r2SCAN meta-GGA run on Al₂Rh₂Ca(100) surface (space group P4/nmm, No. 129), 4.3 Å thick layer finished: work function = 3.05 eV
r2SCAN+rVV10 run on Ni₈Sb(001) surface (space group I4/mmm, No. 139), 3.6 Å thick layer finished: work function = 4.78 eV
DFT (PBEsol) run on Rh3CoGa4 (space group P4/mmm), (110) surface, 6.3 Å film finished: work function = 4.89 eV
r2SCAN+SOC run on Nb₂PtS₄Se₂ (space group C2/m, No. 12), nanosheet, 2 ML finished: work function = 5.36 eV
GAM run on Bi₂TiHf₃P₂(112̄0) surface (space group P3m1, No. 156), 7.5 Å thick layer finished: work function = 3.97 eV
HSE06 hybrid DFT run on LaCaSi₂(001) surface (space group Cmcm, No. 63), 9.8 Å thick layer finished: work function = 3.75 eV
HSE06 hybrid DFT run on Pt5Cu (space group C2/m), (100) surface, 5.8 Å film finished: work function = 5.83 eV
HSE06 hybrid DFT run on Rh₂B(001) surface (space group Pnnm, No. 58), 4.7 Å thick layer finished: work function = 5.15 eV
HSE06 hybrid DFT run on Mn₄WNb₅(110) surface (space group P4/mmm, No. 123), 8.7 Å thick layer finished: work function = 4.48 eV
DFT (PBEsol) run on Sc5SbTe4 (space group I4/m), (001) surface, 8.7 Å film finished: work function = 3.37 eV
MS-B86bl run on PbO₂(100) surface (space group Pnma, No. 62), 16.3 Å thick layer finished: work function = 6.78 eV
DFT (PBEsol) run on ZnCuTi₄(110) surface (space group P4/mmm, No. 123), 4.1 Å thick layer finished: work function = 4.13 eV
DFT-LDA run on HfSe₂, Cl-on-Se substitution in a sheet, 1 in every 32 substituted finished: work function = 5.20 eV
HSE06 hybrid DFT run on ThCr2Si2-type Ir₂GdSi₂(100) surface, 6.1 Å thick layer (remark: not the ground state) finished: work function = 4.36 eV
DFT-LDA run on CaMgGa2Al, (100) film, about 11 Å thick finished: work function = 4.01 eV
r2SCAN meta-GGA run on OsRuSrO₆(112̄0) surface (space group P312, No. 149), 10.5 Å thick layer (remark: doubtful) finished: work function = 4.81 eV
HSE06 hybrid DFT run on InTi₅(010) surface (space group Amm2, No. 38), 4.4 Å thick layer finished: work function = 3.38 eV
HSE12s run on alpha-VIr (space group Cmmm), (100) surface, 5.8 Å film finished: work function = 4.49 eV
DFT (PBEsol) run on Au₄BaAs₂, (100)-oriented film, ~12 Å thick, indexed on the ordered crystal's axes, outermost Au replaced by Ag finished: work function = 3.37 eV
r2SCAN meta-GGA run on ZnRh₂Sr, (112̄0)-oriented film, roughly 11 angstroms thick, using the ordered phase's crystallographic axes finished: work function = 3.72 eV
DFT (PBEsol) run on Sr2LaF8 (space group Immm), (001) surface, 6.1 Å film finished: work function = 6.22 eV
r2SCAN+SOC run on SnGaIr₂Ba(100) surface (space group P4/nmm, No. 129), 6.6 Å thick layer finished: work function = 3.56 eV
DFT (PBEsol) run on Ca3Pd2Au (space group P4/mmm), (110) surface, 9.9 Å film finished: work function = 2.96 eV
HISS run on CaScTiPt2 (space group I-4m2), (100) surface, 8.7 Å film finished: work function = 3.33 eV